Calculated properties

1. Ti3Cr2N5 (space group Immm), (001) surface, 14.6 Å film: MS-PBEl magnetization M 0.46 Bohr magnetons per atom
2. AlCoIrPt (110) (space group P4mm, no. 99), 7.8-Å-thick slab: hybrid DFT (HSE06) magnetization M 0.61 Bohr magnetons per atom
3. FePd3 (space group R-3m, no. 166): DFT (r2SCAN) magnetization M 1.02 Bohr magnetons per atom; vs lab value: FePd3 (Cu3Au type, Pm-3m): saturation moment per atom = 1.09 μB (0 K, ordered state)
4. Ir2O12Y5 (space group C2/m, no. 12): DFT-PBEsol magnetization M 0.03 Bohr magnetons per atom
5. Fe4GaAl5 (space group P4/mmm), (110) surface, 8.2 Å film: DFT-PBEsol magnetization M 0.45 Bohr magnetons per atom
6. CoNi3Pd (010) (space group Cm, no. 8), 7.6-Å-thick slab: DFT (r2SCAN) magnetization M 0.92 Bohr magnetons per atom
7. Ti6Co5Ir (space group Immm): DFT (r2SCAN) magnetization M 0.45 Bohr magnetons per atom
8. Ge2Ir2Pr (space group P4/nmm, no. 129): PBEsol+SOC magnetization M 0.39 Bohr magnetons per atom
9. CoCu3Pt3 (space group R3m, no. 160): DFT (r2SCAN) magnetization M 0.28 Bohr magnetons per atom
10. MnNiSTe (space group R3m, no. 160), sheet, thickness 1 layer: DFT (LDA) magnetization M 0.81 Bohr magnetons per atom
11. CCr2Si2Y2 (100) (space group C2/m, no. 12), 12.8-Å-thick slab: optPBE-vdW magnetization M 0.36 Bohr magnetons per atom
12. HfNb2Si2, (100) film, about 10 Å thick, orientation given in the ordered crystal's axes, with titanium in place of the outermost niobium: DFT-PBEsol magnetization M 0.08 Bohr magnetons per atom
13. BaFeO6Te (11-20) (space group P312, no. 149), 10.2-Å-thick slab: r2SCAN+rVV10 magnetization M 0.44 Bohr magnetons per atom
14. FeLiO6Pb2, (010) film, about 8 Å thick, orientation given in the ordered crystal's axes, with tin in place of the outermost lead: DFT (LDA) magnetization M 0.40 Bohr magnetons per atom
15. Co2Ni7Pt2 (110) (space group C2/m, no. 12), 9.7-Å-thick slab: hybrid DFT (HSE06) magnetization M 1.03 Bohr magnetons per atom
16. CrGe2F6 (space group P-1): hybrid DFT (HSE06) magnetization M 0.44 Bohr magnetons per atom
17. CoGePr (100) (space group P4/nmm, no. 129), 4.1-Å-thick slab: PBEsol+SOC (remark: doubtful: the cells may be in different spin or electronic states, so their differences needn't come from the stated change) magnetization M 0.65 Bohr magnetons per atom
18. N2SbU2 (100) (space group I4/mmm, no. 139), 3.8-Å-thick slab: DFT-PBEsol magnetization M 0.60 Bohr magnetons per atom
19. GdTe2 (space group P4/nmm, no. 129): PBEsol+SOC magnetization M 2.29 Bohr magnetons per atom
20. NpRu2Si2 (space group I4/mmm), (100) surface, 8.2 Å film: DFT (LDA) magnetization M 0.72 Bohr magnetons per atom
21. AlCoCu5 (space group I4mm, no. 107): DFT (LDA) magnetization M 0.00 Bohr magnetons per atom
22. Nb2O8TiV (space group Cmmm, no. 65): MS0 magnetization M 0.24 Bohr magnetons per atom
23. NiPt2Ru3 (010) (space group Cm, no. 8), 4.1-Å-thick slab: hybrid DFT (HSE06) magnetization M 0.98 Bohr magnetons per atom
24. IrCo2Ag (space group R-3m): DFT-PBEsol magnetization M 0.82 Bohr magnetons per atom